Computed values

bare Mo(110), reaction MoO2Cl2 → MoO2Cl* + Cl* at a full inhibitor layer of chlorotrimethylsilane (bound by SiMe3Cl → SiC3H9* + Cl*; 2.0 per nm²), 1.54 nm² cell, gas at 10 Pa | transition-state theory on rev-vdW-DF2//r2SCAN+rVV10 (remark: not checked against measurements; an unconfirmed saddle; the inhibitors move aside, over an unknown barrier; with estimated vibrations) | activation energy for reaction out of the adsorbed state from the Arrhenius equation at 400 °C: 0.21 eV | log10 of the forward rate constant from the adsorbed state (s⁻¹) at 400 °C: 11.7 | log10 kr (reverse reaction, kr in s⁻¹) at 400 °C: 9.9 | log10 of the gross forward rate per site in s⁻¹ at 400 °C, not corrected for the reverse reaction: 4.2
solution-phase reaction CH₃C(O)OOH + Ge(OH)(GeH₃)₂(SiH₃) → CH₃COOH + Ge(OH)(GeH₃)(SiH₃)(OGeH₃) (solvent: water), undissociated molecules at 1 mol/L in pure water, no explicit solvent | ωB97M-V/C-PCM//B3LYP-D4 (remark: checked against only a few measurements) | free-energy change ΔG from reactants to products at 25 °C: -358.7 kJ mol⁻¹
interstitial O in amorphous InGaZnO4 (cooled at 270 K/ps) | hybrid DFT (HSE06) (remark: a learned potential made the glass; not checked against measurements, and a related check on crystals missed) | std. dev. of the charge-state transition level ε(0/-2) over sites: 0.15 eV | standard deviation of ε(0/-2) − E_VBM across sites: 0.19 eV
M-phase (P21/c) Hf₀.₅Zr₀.₅O₂ (-101) film with 8 layers of metal ions and vacuum on both sides, Hf and Zr in alternate planes, with 1 H2O taken up on each face per 35 Å² cell | LDA on r2SCAN+rVV10 geometries (remark: the same calculation in r2SCAN+rVV10 missed its lab check) | surface energy γ (mean of both faces, relative to the crystal and free H2O at 0 K): 0.76 J/m² | adsorption energy per H₂O relative to the bare film (negative if favorable): -1.780 eV
reaction Ir(C2H4)2(acac)(g) + 35/4 O2(g) → Ir(s) + 7 CO2(g) + 2 CO(g) + 4 H2(g) + 7/2 H2O(g), acac: acetylacetonate | ωB97M-V with measured sublimation enthalpies (remark: this method missed its lab check) | reaction enthalpy at 298 K: -36.13 eV
bare Co(0001), reaction MoCl5 → MoCl5* (between the inhibitors) at a full inhibitor layer of acetic acid (bound by AcOH → C2H3O2* + ½ H2; 6.8 per nm²), less one molecule per cell,, 1.47 nm² cell, gas at 10 Pa | transition-state theory on r2SCAN+rVV10 (remark: not checked against measurements; from a constrained structure, not a true saddle; other bonds change too; the inhibitors move aside, over an unknown barrier; the top may be a constrained point on the way into the layer; with estimated vibrations) | log10 kr (reverse reaction, kr in s⁻¹) at 400 °C: 2.9
methylated amorphous SiO2 (a model of SiOCH), with 2.8 Si-CH3 and 1.4 OH per nm², reaction O-H* + Ru(cymene)(chd) → O-Ru(chd)(cymene·H)* (Ru(cymene)(chd) = (1,3-cyclohexadiene)(p-cymene)ruthenium), 1.45 nm² cell, gas at 10 Pa | transition-state theory on ωB97M-V//r2SCAN+rVV10 (remark: r2SCAN+rVV10 missed its lab check on sticking probabilities; a lower path may exist; one patch of a glass that a learned potential made; the product can fall back, so it assumes a further step that takes 1 s; the slab may have a lower form; with estimated vibrations) | log10 of net reaction events per site per second at 150 °C, disregarding competing reactions: -15.9 | log10 of net reaction events per site per second at 250 °C, disregarding competing reactions: -15.3 | log10 of net reaction events per site per second at 350 °C, disregarding competing reactions: -15.4 | log10 of net reaction events per site per second at 450 °C, disregarding competing reactions: -15.5
Ga-Zn-O in the amorphous phase (Ga:Zn at. ratio 1:1), O atom (bonded to 3 Ga; 2.90 Å from the defect) at interstitial H (charge -1; as H on metal; nearest metals Zn at 1.6 Å, Ga at 2.2 Å, Ga at 2.4 Å, Ga at 2.9 Å and Ga at 3.0 Å) | LAK on r2SCAN geometries (remark: such values missed their lab check; a learned potential made the glass; usually not the lowest form at this charge) | ¹⁷O NMR quadrupolar coupling parameter C_Q: 5.01 MHz